DFT results

According to r²SCAN+rVV10, C10H22N2O4Zn (#15) has an electron effective mass along [010] of 14 m₀ and a m_e* at 4° from the ab-plane normal of 20 m₀.